First-principles data

substrate-free alpha-Al$_{2}$O$_{3}$ film (R$\bar{3}$c corundum) with (0001) orientation and 7 layers of cations, indexed on a 4.8 × 4.8 × 13.0 Å cell, 2×2 supercell, clean, 1 La substituting for Al per 78 Å² cell in the second cation layer by one-shot HSE06 on r²SCAN+rVV10 orbitals and geometries (remark: not checked against measurements) → solution energy (taking up hexagonal La2O3 and giving off corundum) 2.776 eV per La